First-principles data

We ran DFT-r2SCAN on interstitial H in PtAs in P-3m1 and found that its binding energy of one added H atom is -0.46 eV, its volume that one added H atom takes up is 4.4 Å³ and its change of the cell's net moment with one H atom added is 0.00 μB.